sX-LDA predicts that KTlBa₂Br₆ (potassium thallium barium bromide) in R3 has a calculated minimum vertical band gap of 4.742 eV and a median of the energy distribution of optical transitions of 8.275 eV.